DFT results

GaSnO(BO3) [Pnma], gap: G0W0 by the Bethe-Salpeter equation (on r²SCAN's bands, from G0W0's gap) => calculated optical gap (first bright exciton, based on the G₀W₀ band gap) 4.19 eV